DFT results

zinc-blende GaAs in F-43m, N on As's site, neutral by r2SCAN + T-matrix and Boltzmann transport (remark: this method missed its lab check) -> threshold defect concentration (lowering the lattice thermal conductivity at 300 K by 10%) 2.4e+19 cm⁻³, threshold defect concentration (lowering the lattice thermal conductivity at 300 K by 50%) 4.6e+20 cm⁻³
BN in F-43m, Cu on B's site, charge -2, no free-carrier scattering by r2SCAN + T-matrix and Boltzmann transport (remark: this method missed its lab check on dopants that give free carriers; the defect's scattering is probably a little low) -> threshold defect concentration (lowering the lattice thermal conductivity at 300 K by 10%) 3.7e+18 cm⁻³, threshold defect concentration (lowering the lattice thermal conductivity at 300 K by 50%) 6.2e+19 cm⁻³
C in Fd-3m, H on C's site, charge +1, H relaxed off the site, no free-carrier scattering by r2SCAN + T-matrix and Boltzmann transport (remark: this method missed its lab check on dopants that give free carriers) -> threshold defect concentration (lowering the lattice thermal conductivity at 300 K by 10%) 1.9e+18 cm⁻³, threshold defect concentration (lowering the lattice thermal conductivity at 300 K by 50%) 2.5e+19 cm⁻³
wurtzite BeO, Li(Be), charge -1, no free-carrier scattering, averaged over directions by HSE06 (partly with r2SCAN force constants) + T-matrix and Boltzmann transport (remark: the same calculation in r2SCAN missed its lab check on dopants that give free carriers; the defect's scattering is probably a little low) -> threshold defect concentration (lowering the lattice thermal conductivity at 300 K by 10%) 1.7e+19 cm⁻³, threshold defect concentration (lowering the lattice thermal conductivity at 300 K by 50%) 2.3e+20 cm⁻³
Ge-I, Fe(i), charge +1, 3 unpaired electrons, no free-carrier scattering by r2SCAN + T-matrix and Boltzmann transport (remark: this method missed its lab check on dopants that give free carriers; leaves out scattering by the defect's spin or reorientation; rough, as its electronic state depends on the k-points; rough, as an atom is too loosely held to be harmonic) -> threshold defect concentration (lowering the lattice thermal conductivity at 300 K by 10%) 6e+18 cm⁻³, threshold defect concentration (lowering the lattice thermal conductivity at 300 K by 50%) 1.3e+20 cm⁻³
diamond cubic Si, O(Si), charge -1, 1 unpaired electron, O relaxed off the site, like an interstitial beside a vacancy, no free-carrier scattering by PBEsol (partly with r2SCAN force constants) + T-matrix and Boltzmann transport (remark: the same calculation in r2SCAN missed its lab check on dopants that give free carriers; leaves out scattering by the defect's spin or reorientation; from a small supercell, whose images affect the defect strongly; rough, as an atom is too loosely held to be harmonic; sensitive to a small gap between the defect's levels) -> threshold defect concentration (lowering the lattice thermal conductivity at 300 K by 10%) 2e+18 cm⁻³, threshold defect concentration (lowering the lattice thermal conductivity at 300 K by 50%) 3.9e+19 cm⁻³
α-Ga2O3 in R-3c, No. 167, As(O), charge -1, no free-carrier scattering, averaged over directions by r2SCAN + T-matrix and Boltzmann transport (remark: this method missed its lab check on dopants that give free carriers; the defect's scattering is probably a little low) -> threshold defect concentration (lowering the lattice thermal conductivity at 300 K by 10%) 1.8e+19 cm⁻³, threshold defect concentration (lowering the lattice thermal conductivity at 300 K by 50%) 3.4e+20 cm⁻³
wurtzite GaN, Fe(Ga), charge +1, 4 unpaired electrons, no free-carrier scattering, averaged over directions by r2SCAN + T-matrix and Boltzmann transport (remark: this method missed its lab check on dopants that give free carriers; the defect's scattering is probably a little low; leaves out scattering by the defect's spin or reorientation; sensitive to a small gap between the defect's levels) -> threshold defect concentration (lowering the lattice thermal conductivity at 300 K by 10%) 1.1e+19 cm⁻³, threshold defect concentration (lowering the lattice thermal conductivity at 300 K by 50%) 1.3e+20 cm⁻³
zincblende SeZn in F-43m, No. 216, Mg(Zn), neutral by PBEsol (partly with r2SCAN force constants) + T-matrix and Boltzmann transport (remark: the same calculation in r2SCAN missed its lab check) -> threshold defect concentration (lowering the lattice thermal conductivity at 300 K by 10%) 1.2e+20 cm⁻³
wurtzite OZn, Ti(Zn), charge +2, no free-carrier scattering, averaged over directions by HSE06 (partly with r2SCAN force constants) + T-matrix and Boltzmann transport (remark: the same calculation in r2SCAN missed its lab check on dopants that give free carriers; the defect's scattering is probably a little low) -> threshold defect concentration (lowering the lattice thermal conductivity at 300 K by 10%) 3.1e+19 cm⁻³, threshold defect concentration (lowering the lattice thermal conductivity at 300 K by 50%) 4.7e+20 cm⁻³
zinc-blende AlP in F-43m, F on P's site, neutral, F relaxed off the site, like an interstitial beside a vacancy by r2SCAN + T-matrix and Boltzmann transport (remark: this method missed its lab check) -> threshold defect concentration (lowering the lattice thermal conductivity at 300 K by 10%) 4.7e+18 cm⁻³, threshold defect concentration (lowering the lattice thermal conductivity at 300 K by 50%) 5.9e+19 cm⁻³
4H-CSi in P6_3mc, No. 186, Au(C), 4H polytype, hexagonal (h) C site, charge +1, no free-carrier scattering, averaged over directions by HSE06 (partly with r2SCAN force constants) + T-matrix and Boltzmann transport (remark: the same calculation in r2SCAN missed its lab check on dopants that give free carriers; the defect's scattering is probably a little low; from a small supercell, whose images affect the defect strongly) -> threshold defect concentration (lowering the lattice thermal conductivity at 300 K by 10%) 1.1e+18 cm⁻³, threshold defect concentration (lowering the lattice thermal conductivity at 300 K by 50%) 1.4e+19 cm⁻³
cubic MgO in Fm-3m, No. 225, N(O), charge -1, no free-carrier scattering by PBEsol (partly with r2SCAN force constants) + T-matrix and Boltzmann transport (remark: the same calculation in r2SCAN missed its lab check on dopants that give free carriers; the defect's scattering is probably a little low) -> threshold defect concentration (lowering the lattice thermal conductivity at 300 K by 10%) 2e+20 cm⁻³
cubic BAs in F-43m, interstitial Cr, neutral by HSE06 (partly with r2SCAN force constants) + T-matrix and Boltzmann transport (remark: the same calculation in r2SCAN missed its lab check; from a small supercell, whose images affect the defect strongly) -> threshold defect concentration (lowering the lattice thermal conductivity at 300 K by 10%) 2.4e+17 cm⁻³, threshold defect concentration (lowering the lattice thermal conductivity at 300 K by 50%) 2.6e+18 cm⁻³
zincblende AsIn in F-43m, No. 216, Li(In), charge -2, no free-carrier scattering by HSE06 (partly with r2SCAN force constants) + T-matrix and Boltzmann transport (remark: the same calculation in r2SCAN missed its lab check on dopants that give free carriers; the defect's scattering is probably a little low; the change in the bonds probably reaches beyond the atoms calculated) -> threshold defect concentration (lowering the lattice thermal conductivity at 300 K by 10%) 7.3e+18 cm⁻³, threshold defect concentration (lowering the lattice thermal conductivity at 300 K by 50%) 1.1e+20 cm⁻³
zincblende BP, Sb(B), charge +2, no free-carrier scattering by HSE06 (partly with r2SCAN force constants) + T-matrix and Boltzmann transport (remark: the same calculation in r2SCAN missed its lab check on dopants that give free carriers; from a small supercell, whose images affect the defect strongly) -> threshold defect concentration (lowering the lattice thermal conductivity at 300 K by 10%) 1e+18 cm⁻³, threshold defect concentration (lowering the lattice thermal conductivity at 300 K by 50%) 2.5e+19 cm⁻³
zincblende Ge0.5Si0.5, Zn(Si), ordered model, charge -2, no free-carrier scattering by PBEsol (partly with r2SCAN force constants) + T-matrix and Boltzmann transport (remark: the same calculation in r2SCAN missed its lab check on dopants that give free carriers; the real, disordered material conducts heat much less well) -> threshold defect concentration (lowering the lattice thermal conductivity at 300 K by 10%) 4.1e+18 cm⁻³, threshold defect concentration (lowering the lattice thermal conductivity at 300 K by 50%) 8.8e+19 cm⁻³
zincblende InP in F-43m, No. 216, H(P), neutral, H relaxed off the site, like an interstitial beside a vacancy by HSE06 (partly with r2SCAN force constants) + T-matrix and Boltzmann transport (remark: the same calculation in r2SCAN missed its lab check) -> threshold defect concentration (lowering the lattice thermal conductivity at 300 K by 10%) 8.5e+17 cm⁻³, threshold defect concentration (lowering the lattice thermal conductivity at 300 K by 50%) 1.6e+19 cm⁻³
rhombohedral GaInO4Zn in R3m, No. 160, Mg(i), ordered model, charge +2, no free-carrier scattering, averaged over directions by r2SCAN + T-matrix and Boltzmann transport (remark: this method missed its lab check on dopants that give free carriers; the defect's scattering is probably a little low; the real, disordered material conducts heat much less well) -> threshold defect concentration (lowering the lattice thermal conductivity at 300 K by 10%) 3.1e+19 cm⁻³, threshold defect concentration (lowering the lattice thermal conductivity at 300 K by 50%) 8e+20 cm⁻³
bixbyite In2O3 in Ia-3, No. 206, Ag(In), C2-symmetric In site, neutral by r2SCAN + T-matrix and Boltzmann transport (remark: this method missed its lab check; the change in the bonds probably reaches beyond the atoms calculated) -> threshold defect concentration (lowering the lattice thermal conductivity at 300 K by 10%) 2.1e+20 cm⁻³
zincblende AlAs in F-43m, No. 216, C(Al), charge +1, no free-carrier scattering by HSE06 (partly with r2SCAN force constants) + T-matrix and Boltzmann transport (remark: the same calculation in r2SCAN missed its lab check on dopants that give free carriers; the defect's scattering is probably a little low) -> threshold defect concentration (lowering the lattice thermal conductivity at 300 K by 10%) 5.4e+18 cm⁻³, threshold defect concentration (lowering the lattice thermal conductivity at 300 K by 50%) 9.1e+19 cm⁻³
zinc-blende GaP in F-43m, interstitial O, neutral by PBEsol (partly with r2SCAN force constants) + T-matrix and Boltzmann transport (remark: the same calculation in r2SCAN missed its lab check; rough, as an atom is too loosely held to be harmonic) -> threshold defect concentration (lowering the lattice thermal conductivity at 300 K by 10%) 7.6e+18 cm⁻³, threshold defect concentration (lowering the lattice thermal conductivity at 300 K by 50%) 1.2e+20 cm⁻³
B3 AlSb, Zn(Al), charge -1, no free-carrier scattering by PBEsol (partly with r2SCAN force constants) + T-matrix and Boltzmann transport (remark: the same calculation in r2SCAN missed its lab check on dopants that give free carriers; the defect's scattering is probably a little low) -> threshold defect concentration (lowering the lattice thermal conductivity at 300 K by 10%) 2.8e+19 cm⁻³, threshold defect concentration (lowering the lattice thermal conductivity at 300 K by 50%) 5e+20 cm⁻³
β-N4Si3 in P6_3/m, No. 176, O(i), neutral, averaged over directions by HSE06 (partly with r2SCAN force constants) + T-matrix and Boltzmann transport (remark: the same calculation in r2SCAN missed its lab check; this method makes the pure crystal's conductivity far too high; a defect's relative effect may be much too large) -> threshold defect concentration (lowering the lattice thermal conductivity at 300 K by 10%) 1.4e+19 cm⁻³, threshold defect concentration (lowering the lattice thermal conductivity at 300 K by 50%) 2.7e+20 cm⁻³
monoclinic HfO2 in P2_1/c, No. 14, B(Hf), charge -1, B relaxed off the site, like an interstitial beside a vacancy, no free-carrier scattering, averaged over directions by HSE06 (partly with r2SCAN force constants) + T-matrix and Boltzmann transport (remark: the same calculation in r2SCAN missed its lab check on dopants that give free carriers; the defect's scattering is probably a little low; the host's anharmonic force constants fit less well than usual) -> threshold defect concentration (lowering the lattice thermal conductivity at 300 K by 10%) 3e+19 cm⁻³, threshold defect concentration (lowering the lattice thermal conductivity at 300 K by 50%) 4.2e+20 cm⁻³
α-Al2O3, Sn(Al), charge +1, no free-carrier scattering, averaged over directions by r2SCAN + T-matrix and Boltzmann transport (remark: this method missed its lab check on dopants that give free carriers; the defect's scattering is probably a little low) -> threshold defect concentration (lowering the lattice thermal conductivity at 300 K by 10%) 2.4e+19 cm⁻³, threshold defect concentration (lowering the lattice thermal conductivity at 300 K by 50%) 4.4e+20 cm⁻³
wurtzite AlN in P63mc, Ti on Al's site, neutral, 1 unpaired electron, averaged over directions by HSE06 (partly with r2SCAN force constants) + T-matrix and Boltzmann transport (remark: the same calculation in r2SCAN missed its lab check; leaves out scattering by the defect's spin or reorientation) -> threshold defect concentration (lowering the lattice thermal conductivity at 300 K by 10%) 6.5e+18 cm⁻³, threshold defect concentration (lowering the lattice thermal conductivity at 300 K by 50%) 1.2e+20 cm⁻³